When the metal with the most spin at an O vacancy (charge +1) in In-Ga-O in the amorphous phase (In:Ga at. ratio 1:5) is calculated with HSE06 on r2SCAN geometries (remark: not checked against measurements; a learned potential made the glass; this method's Ga and In couplings were 30 to 70% too small in two measured radicals; the isotropic part lacks core polarization; such forms are almost never the stable ones; some sites may ionize in a larger cell), the ⟨A_iso(¹¹⁵In)⟩ over 5 sites where that is In is 3934 MHz, the isotropic ¹¹⁵In HFCC (minimum over 5 sites with In as that atom) is 2086 MHz, the ¹¹⁵In isotropic hyperfine constant A_iso (highest of the 5 sites at which that atom is In) is 6966 MHz and the 1σ scatter of the indium-115 isotropic hyperfine interaction over 5 sites where that metal is In is 1848 MHz. When an In atom (neighbours O at 2.07, 2.15, 2.22, 2.22, 2.24 and 2.25 Å; nearest metal Zn at 2.99 Å; 6.53 Å from the defect) at interstitial H (charge 0; as a hydroxyl; nearest metals Ga at 2.4 Å, Zn at 2.6 Å, In at 2.7 Å, Ga at 3.2 Å and Zn at 3.2 Å) in amorphous InGaZnO4 of low density (4.75 g/cm³) is calculated with LAK on r2SCAN geometries (remark: not checked against measurements; a learned potential made the glass; it may ionize in a larger cell; the isotropic part lacks core polarization), the ¹¹⁵In isotropic hyperfine coupling constant is 90.0 MHz, the principal value of A(¹¹⁵In) with the smallest magnitude is 89.0 MHz, the ¹¹⁵In hyperfine coupling tensor principal component (intermediate in magnitude) is 89.0 MHz and the largest-magnitude principal value of the ¹¹⁵In hyperfine tensor is 91.0 MHz. We ran HSE06 on r2SCAN geometries on an In atom (neighbours O at 2.12, 2.14, 2.15, 2.15 and 2.18 Å; nearest metal Ga at 2.99 Å; 4.32 Å from the defect) at an O vacancy holding one H (charge 0; as H on metal; the missing O was bonded to 1 In and 2 Ga; nearest metals Ga at 1.8 Å, In at 2.2 Å, Ga at 2.3 Å, Ga at 3.3 Å and Ga at 3.7 Å) in amorphous In-Ga oxide (In:Ga = 1:2) (remark: not checked against measurements; a learned potential made the glass; this method's Ga and In couplings were 30 to 70% too small in two measured radicals; the isotropic part lacks core polarization; this form is never the stable one in HSE06) and found that its ¹¹⁵In isotropic hyperfine coupling constant is 168 MHz, its principal value of A(¹¹⁵In) with the smallest magnitude is 163 MHz, its ¹¹⁵In hyperfine coupling tensor principal component (intermediate in magnitude) is 163 MHz and its largest-magnitude principal value of the ¹¹⁵In hyperfine tensor is 176 MHz. When an In atom (neighbours O at 2.06, 2.08 and 2.08 Å; nearest metal Zn at 3.07 Å; 1.89 Å from the defect) with the most spin in its sphere at an O vacancy with one H 3.6 Å away (charge 0; as H on metal; the missing O was bonded to 2 In and 2 Zn; the metals nearest to the vacant site are In at 1.9 Å, In at 2.2 Å, Zn at 2.3 Å, Zn at 2.5 Å and In at 3.5 Å) in amorphous In-Ga-Zn oxide (In:Ga:Zn = 1:1:4) is calculated with HSE06 on r2SCAN geometries (remark: not checked against measurements; a learned potential made the glass; it may ionize in a larger cell; this method's Ga and In couplings were 30 to 70% too small in two measured radicals; the isotropic part lacks core polarization; this form is never the stable one in HSE06), the ¹¹⁵In isotropic hyperfine coupling constant is 2503 MHz, the principal value of A(¹¹⁵In) with the smallest magnitude is 2415 MHz, the ¹¹⁵In hyperfine coupling tensor principal component (intermediate in magnitude) is 2421 MHz and the largest-magnitude principal value of the ¹¹⁵In hyperfine tensor is 2672 MHz. When an In atom (neighbours O at 2.03, 2.10 and 2.14 Å; nearest metal In at 3.08 Å; 2.28 Å from the defect) with the most spin in its sphere at an O vacancy holding one H (charge 0; as H on metal; the missing O was bonded to 3 In; nearest metals In at 1.8 Å, In at 2.3 Å, In at 2.3 Å, Zn at 3.1 Å and In at 3.5 Å) in In-Zn-O in the amorphous phase (In:Zn at. ratio 2:1) is calculated with LAK on r2SCAN geometries (remark: not checked against measurements; a learned potential made the glass; it may ionize in a larger cell; the isotropic part lacks core polarization; this form is never the stable one in HSE06), the ¹¹⁵In isotropic hyperfine coupling constant is 2373 MHz, the principal value of A(¹¹⁵In) with the smallest magnitude is 2298 MHz, the ¹¹⁵In hyperfine coupling tensor principal component (intermediate in magnitude) is 2300 MHz and the largest-magnitude principal value of the ¹¹⁵In hyperfine tensor is 2522 MHz. We ran HSE06 on r2SCAN geometries on an In atom (neighbours O at 2.08, 2.11, 2.14, 2.17 and 2.20 Å; nearest metal Zn at 3.06 Å; 4.86 Å from the defect) at an O vacancy with one H 2.7 Å away (charge 0; as H on metal; the missing O was bonded to 2 In and 2 Zn; the metals nearest to the vacant site are In at 2.0 Å, Zn at 2.0 Å, In at 2.2 Å, Zn at 2.7 Å and Ga at 3.6 Å) in amorphous In-Ga-Zn oxide (In:Ga:Zn = 5:1:6) (remark: not checked against measurements; a learned potential made the glass; this method's Ga and In couplings were 30 to 70% too small in two measured radicals; the isotropic part lacks core polarization; this form is never the stable one in HSE06) and found that its ¹¹⁵In isotropic hyperfine coupling constant is 30.0 MHz, its principal value of A(¹¹⁵In) with the smallest magnitude is 28.7 MHz, its ¹¹⁵In hyperfine coupling tensor principal component (intermediate in magnitude) is 28.7 MHz and its largest-magnitude principal value of the ¹¹⁵In hyperfine tensor is 32.5 MHz. When an In atom (neighbours O at 2.05, 2.18, 2.18, 2.18 and 2.41 Å; nearest metal Zn at 3.18 Å; 6.72 Å from the defect) at an O vacancy holding one H (charge 0; as H on metal; the missing O was bonded to 3 In; nearest metals In at 2.1 Å, In at 2.1 Å, In at 2.2 Å, In at 3.1 Å and Zn at 3.5 Å) in amorphous In-Zn oxide (In:Zn = 5:1) is calculated with LAK on r2SCAN geometries (remark: not checked against measurements; a learned potential made the glass; the structure isn't a minimum in HSE06; it may ionize in a larger cell; the isotropic part lacks core polarization; this form is never the stable one in HSE06), the ¹¹⁵In isotropic hyperfine coupling constant is 126 MHz, the principal value of A(¹¹⁵In) with the smallest magnitude is 123 MHz, the ¹¹⁵In hyperfine coupling tensor principal component (intermediate in magnitude) is 123 MHz and the largest-magnitude principal value of the ¹¹⁵In hyperfine tensor is 131 MHz. When an In atom (neighbours O at 2.08, 2.10, 2.13 and 2.23 Å; H at 1.89 Å; nearest metal In at 3.15 Å; 1.89 Å from the defect) at an O vacancy holding one H (charge 0; as H on metal; the missing O was bonded to 2 In and 1 Ga; nearest metals Ga at 2.0 Å, In at 2.0 Å, In at 2.1 Å, In at 3.7 Å and Ga at 3.7 Å) in In-Ga-O in the amorphous phase (In:Ga at. ratio 1:1) is calculated with HSE06 on r2SCAN geometries (remark: not checked against measurements; a learned potential made the glass; it may ionize in a larger cell; this method's Ga and In couplings were 30 to 70% too small in two measured radicals; the isotropic part lacks core polarization; this form is never the stable one in HSE06), the ¹¹⁵In isotropic hyperfine coupling constant is -85.0 MHz, the principal value of A(¹¹⁵In) with the smallest magnitude is -53.0 MHz, the ¹¹⁵In hyperfine coupling tensor principal component (intermediate in magnitude) is -99.0 MHz and the largest-magnitude principal value of the ¹¹⁵In hyperfine tensor is -103 MHz. When an In atom (neighbours O at 2.06, 2.13, 2.15 and 2.23 Å; H at 1.93 Å; nearest metal Zn at 3.03 Å; 1.93 Å from the defect) at an O vacancy holding one H (charge 0; as H on metal; the missing O was bonded to 2 In and 2 Zn; nearest metals In at 2.0 Å, Zn at 2.1 Å, In at 2.2 Å, Zn at 2.2 Å and Zn at 3.5 Å) in a-In–Ga–Zn–O with cation ratio In:Ga:Zn = 1:1:2 is calculated with DFT (r2SCAN) (remark: not checked against measurements; a learned potential made the glass; this method's Ga and In couplings were 30 to 70% too small in two measured radicals; the isotropic part lacks core polarization; this form is never the stable one in HSE06), the ¹¹⁵In isotropic hyperfine coupling constant is 248 MHz, the principal value of A(¹¹⁵In) with the smallest magnitude is 234 MHz, the ¹¹⁵In hyperfine coupling tensor principal component (intermediate in magnitude) is 236 MHz and the largest-magnitude principal value of the ¹¹⁵In hyperfine tensor is 273 MHz. When an In atom (neighbours O at 2.09, 2.14, 2.14 and 2.14 Å; nearest metal Ga at 3.13 Å; 1.73 Å from the defect) with the most spin in its sphere at an O vacancy with one H 3.7 Å away (charge 0; as H on metal; the missing O was bonded to 1 In and 2 Ga; the metals nearest to the vacant site are In at 1.7 Å, Ga at 1.8 Å, In at 2.7 Å, Ga at 2.8 Å and Ga at 3.2 Å) in a-In–Ga–Zn–O with cation ratio In:Ga:Zn = 1:2:1 is calculated with DFT (r2SCAN) (remark: not checked against measurements; a learned potential made the glass; it may ionize in a larger cell; this method's Ga and In couplings were 30 to 70% too small in two measured radicals; the isotropic part lacks core polarization; this form is never the stable one in HSE06), the ¹¹⁵In isotropic hyperfine coupling constant is 2163 MHz, the principal value of A(¹¹⁵In) with the smallest magnitude is 2106 MHz, the ¹¹⁵In hyperfine coupling tensor principal component (intermediate in magnitude) is 2108 MHz and the largest-magnitude principal value of the ¹¹⁵In hyperfine tensor is 2277 MHz. When an In atom (neighbours O at 2.00, 2.08, 2.09, 2.15 and 2.59 Å; nearest metal Zn at 3.06 Å; 3.72 Å from the defect) at an O vacancy (charge +1; the missing O was bonded to 3 In; nearest metals In at 2.2 Å, In at 2.3 Å, In at 2.8 Å, Zn at 3.6 Å and In at 3.7 Å) in a-In–Ga–Zn–O with cation ratio In:Ga:Zn = 10:1:1 is calculated with DFT (r2SCAN) (remark: not checked against measurements; a learned potential made the glass; it may ionize in a larger cell; this method's Ga and In couplings were 30 to 70% too small in two measured radicals; the isotropic part lacks core polarization; this form is never the stable one in HSE06), the ¹¹⁵In isotropic hyperfine coupling constant is 80.0 MHz, the principal value of A(¹¹⁵In) with the smallest magnitude is 79.0 MHz, the ¹¹⁵In hyperfine coupling tensor principal component (intermediate in magnitude) is 79.9 MHz and the largest-magnitude principal value of the ¹¹⁵In hyperfine tensor is 81.2 MHz. We ran DFT (r2SCAN) on an In atom (neighbours O at 2.07, 2.08, 2.20 and 2.23 Å; nearest metal Zn at 3.19 Å; 2.08 Å from the defect) with the most spin in its sphere at an O vacancy holding one H (charge 0; as H on metal; the missing O was bonded to 2 In and 2 Zn; nearest metals Zn at 2.0 Å, In at 2.1 Å, In at 2.1 Å, Zn at 3.2 Å and Zn at 3.5 Å) in amorphous In-Ga-Zn oxide (In:Ga:Zn = 5:1:3) (remark: not checked against measurements; a learned potential made the glass; it may ionize in a larger cell; this method's Ga and In couplings were 30 to 70% too small in two measured radicals; the isotropic part lacks core polarization; this form is never the stable one in HSE06) and found that its ¹¹⁵In isotropic hyperfine coupling constant is 3245 MHz, its principal value of A(¹¹⁵In) with the smallest magnitude is 3170 MHz, its ¹¹⁵In hyperfine coupling tensor principal component (intermediate in magnitude) is 3174 MHz and its largest-magnitude principal value of the ¹¹⁵In hyperfine tensor is 3392 MHz. When an In atom (neighbours O at 2.05, 2.09, 2.12, 2.19 and 2.34 Å; nearest metal Ga at 2.95 Å; 2.66 Å from the defect) at an O vacancy (charge +1; the missing O was bonded to 2 In, 1 Ga and 1 Zn; nearest metals Ga at 2.2 Å, Zn at 2.2 Å, In at 2.4 Å, In at 2.7 Å and In at 3.2 Å) in a-In–Ga–Zn–O with cation ratio In:Ga:Zn = 2:1:1 is calculated with LAK on r2SCAN geometries (remark: not checked against measurements; a learned potential made the glass; the isotropic part lacks core polarization; this form is never the stable one in HSE06), the ¹¹⁵In isotropic hyperfine coupling constant is 230 MHz, the principal value of A(¹¹⁵In) with the smallest magnitude is 212 MHz, the ¹¹⁵In hyperfine coupling tensor principal component (intermediate in magnitude) is 216 MHz and the largest-magnitude principal value of the ¹¹⁵In hyperfine tensor is 263 MHz.